Calculated properties

Q: What does PBE0-D3(BJ)//ωB97X-D3(BJ) give for the gas-phase dissociative ionization e⁻ + MgCp2(OH2) → MgCp2 + H2O⁺ + 2 e⁻ (remark: not checked against measurements)?
A: The thermochemical threshold at 0 K is 12.62 eV.

Q: What does B2GP-PLYP-D3(BJ)//ωB97X-D3(BJ) give for the gas-phase dissociative electron attachment e⁻ + CrCp(CO)2(NO) → CrCp(CO)2 + NO⁻ (remark: not checked against measurements; the double hybrid and the other functionals disagree; spin-contaminated)?
A: The thermochemical threshold at 0 K is 4.51 eV.

Q: What does r2SCAN-D4//ωB97X-D3(BJ) give for the gas-phase dissociative electron attachment e⁻ + Cu(dmae)2 → Cu(dmae)⁻ + dmae (dmae: 2-dimethylaminoethoxo) (remark: not checked against measurements)?
A: The thermochemical threshold at 0 K is 3.12 eV.

Task: estimate the ωB97M-V//ωB97X-D3(BJ) result for the gas-phase dissociative electron attachment e⁻ + CrCp(CO)(NO) → CrCp(NO)⁻ + CO (remark: not checked against measurements; spin-contaminated).
Answer: thermochemical threshold at 0 K -0.19 eV

Task: estimate the B2GP-PLYP-D3(BJ)//ωB97X-D3(BJ) result for the gas-phase dissociative ionization e⁻ + Zr(vinyl)(NMe2)3 → Zr(NMe2)3 + C2H3⁺ + 2 e⁻ (remark: not checked against measurements).
Answer: thermochemical threshold at 0 K 12.21 eV

Task: estimate the B2GP-PLYP-D3(BJ)//ωB97X-D3(BJ) result for the gas-phase dissociative electron attachment e⁻ + Zr(OMe)4(OMe2) → Zr(OMe)4⁻ + Me2O (remark: not checked against measurements).
Answer: thermochemical threshold at 0 K 1.10 eV

Q: What does CCSD(T)//ωB97X-D3(BJ) give for the gas-phase dissociative ionization e⁻ + Ge(OH)(OtBu) → Ge(OH) + OtBu⁺ (rearranged) + 2 e⁻ (remark: not checked against measurements)?
A: The thermochemical threshold at 0 K is 10.07 eV.

Task: estimate the PBE0-D3(BJ)//ωB97X-D3(BJ) result for the gas-phase ion-pair formation e⁻ + Hf(OMe)4(NMe3) → Hf(OMe)3(NMe3)⁺ + OCH3⁻ + e⁻ (remark: not checked against measurements).
Answer: thermochemical threshold at 0 K 7.39 eV

Q: What does r2SCAN-D4//ωB97X-D3(BJ) give for the gas-phase dissociative ionization e⁻ + Sc(NMe2)2(OH) → Sc(NMe2)2 + OH⁺ + 2 e⁻ (remark: not checked against measurements)?
A: The thermochemical threshold at 0 K is 18.40 eV.

Task: estimate the CCSD(T)//ωB97X-D3(BJ) result for the gas-phase dissociative electron attachment e⁻ + Si(OH)2(OEt)2 → Si(OH)(OEt)2⁻ + OH (remark: not checked against measurements).
Answer: thermochemical threshold at 0 K 4.47 eV

Q: What does PBE0-D3(BJ)//ωB97X-D3(BJ) give for the gas-phase dissociative electron attachment e⁻ + YCl2(NHtBu) → YCl(NHtBu) + Cl⁻ (remark: not checked against measurements)?
A: The thermochemical threshold at 0 K is 1.80 eV.

Q: What does ωB97M-V//ωB97X-D3(BJ) give for the gas-phase dissociative ionization e⁻ + MgCp(vinyl) → MgCp + C2H3⁺ + 2 e⁻ (remark: not checked against measurements)?
A: The thermochemical threshold at 0 K is 11.65 eV.

Q: What does r2SCAN-D4//ωB97X-D3(BJ) give for the gas-phase dissociative electron attachment e⁻ + MoCl4(thf)2 → MoCl3(thf)2⁻ + Cl (thf: tetrahydrofuran) (remark: not checked against measurements)?
A: The thermochemical threshold at 0 K is 1.84 eV.

Q: What does PBE0-D3(BJ)//ωB97X-D3(BJ) give for the gas-phase dissociative electron attachment e⁻ + Ti(NCO)(NMe2)3 → Ti(NMe2)3⁻ + NCO (remark: not checked against measurements; a ground state's spin is unsure)?
A: The thermochemical threshold at 0 K is 4.82 eV.

Q: What does CCSD(T)//ωB97X-D3(BJ) give for the gas-phase electron-impact dissociative ionization e + FeF2(CO)2 → FeF2(CO)⁺ + CO + 2e (remark: not checked against measurements)?
A: The thermochemical threshold at 0 K is 10.19 eV.

Q: What does B2GP-PLYP-D3(BJ)//ωB97X-D3(BJ) give for the gas-phase ion-pair formation e⁻ + SbH2(OSiMe3) → SbH2⁻ + OSiMe3⁺ (rearranged) + e⁻ (remark: not checked against measurements)?
A: The thermochemical threshold at 0 K is 8.15 eV.

Task: estimate the CCSD(T)//ωB97X-D3(BJ) result for the gas-phase dissociative electron attachment e⁻ + GeCl3(OEt) → GeCl3 + OEt⁻ (remark: not checked against measurements).
Answer: thermochemical threshold at 0 K 2.19 eV

Task: estimate the B2GP-PLYP-D3(BJ)//ωB97X-D3(BJ) result for electron-impact dissociative ionization of gaseous ZrCl3(hfac) to neutral ZrCl3 and a rearranged hfac⁺ cation, with 2 electrons leaving (hfac: hexafluoroacetylacetonato) (remark: not checked against measurements).
Answer: thermochemical threshold at 0 K 15.33 eV

Q: What does r2SCAN-D4//ωB97X-D3(BJ) give for the gas-phase dissociative electron attachment e⁻ + PtCl2(PMe3) → PtCl(PMe3)⁻ + Cl (remark: not checked against measurements)?
A: The thermochemical threshold at 0 K is 1.24 eV.

Q: What does r2SCAN-D4//ωB97X-D3(BJ) give for the gas-phase dissociative ionization e⁻ + GaMe3(thf) → GaMe3⁺ + THF + 2 e⁻ (thf: tetrahydrofuran) (remark: not checked against measurements)?
A: The thermochemical threshold at 0 K is 8.98 eV.

Task: estimate the ωB97M-V//ωB97X-D3(BJ) result for the gas-phase dissociative electron attachment e⁻ + ScCp2Br → ScCpBr + Cp⁻ (remark: not checked against measurements).
Answer: thermochemical threshold at 0 K 2.30 eV

Q: What does B2GP-PLYP-D3(BJ)//ωB97X-D3(BJ) give for the gas-phase dissociative ionization e⁻ + ScEt2(NH2) → ScEt(NH2)⁺ (rearranged) + C2H5 + 2 e⁻ (remark: not checked against measurements)?
A: The thermochemical threshold at 0 K is 8.36 eV.

Q: What does r2SCAN-D4//ωB97X-D3(BJ) give for the gas-phase dissociative ionization e⁻ + MgCp2(NH3) → MgCp(NH3)⁺ + Cp + 2 e⁻ (remark: not checked against measurements)?
A: The thermochemical threshold at 0 K is 8.01 eV.

Task: estimate the CCSD(T)//ωB97X-D3(BJ) result for the gas-phase dissociative ionization e⁻ + YCl2(OSiMe3) → YCl2⁺ + OSiMe3 + 2 e⁻ (remark: not checked against measurements).
Answer: thermochemical threshold at 0 K 12.60 eV

Q: What does PBE0-D3(BJ)//ωB97X-D3(BJ) give for the gas-phase dissociative electron attachment e⁻ + Y(NH2)(OEt)2 → Y(OEt)2 + NH2⁻ (remark: not checked against measurements)?
A: The thermochemical threshold at 0 K is 3.31 eV.

Q: What does r2SCAN-D4//ωB97X-D3(BJ) give for the gas-phase dissociative ionization e⁻ + MnCp(CO)(NCMe) → MnCp(CO) + MeCN⁺ + 2 e⁻ (NCMe: acetonitrile) (remark: not checked against measurements; a ground state's spin is unsure)?
A: The thermochemical threshold at 0 K is 12.69 eV.

Task: estimate the PBE0-D3(BJ)//ωB97X-D3(BJ) result for the gas-phase dissociative electron attachment e⁻ + Cu(nacnac)(OH2) → Cu(OH2) + nacnac⁻ (nacnac: N,N'-dimethyl-2,4-pentanediiminato) (remark: not checked against measurements).
Answer: thermochemical threshold at 0 K 1.87 eV

Task: estimate the CCSD(T)//ωB97X-D3(BJ) result for the gas-phase dissociative ionization e⁻ + SnCl2(OiPr) → SnCl(OiPr)⁺ + Cl + 2 e⁻ (remark: not checked against measurements).
Answer: thermochemical threshold at 0 K 11.00 eV

Task: estimate the r2SCAN-D4//ωB97X-D3(BJ) result for the gas-phase dissociative ionization e⁻ + Pd(MeCp)(allyl) → Pd(allyl)⁺ + MeCp + 2 e⁻ (remark: not checked against measurements).
Answer: thermochemical threshold at 0 K 9.52 eV

Task: estimate the CCSD(T)//ωB97X-D3(BJ) result for dissociative ionization of gas-phase ReO2Cl3 by electron impact to give ReO2Cl2⁺ + Cl + 2e⁻ (remark: not checked against measurements; some of this molecule's thresholds have a large triples correction).
Answer: thermochemical threshold at 0 K 10.78 eV

Task: estimate the r2SCAN-D4//ωB97X-D3(BJ) result for the gas-phase dissociative ionization e⁻ + La(SiMe3)Cl2 → La(SiMe3)Cl⁺ (rearranged) + Cl + 2 e⁻ (remark: not checked against measurements).
Answer: thermochemical threshold at 0 K 10.56 eV

Q: What does CCSD(T)//ωB97X-D3(BJ) give for F⁺ fragment ion production via e⁻ + WFCl4 → WCl4 + F⁺ + 2e⁻ in the gas phase (remark: not checked against measurements)?
A: The thermochemical threshold at 0 K is 21.62 eV.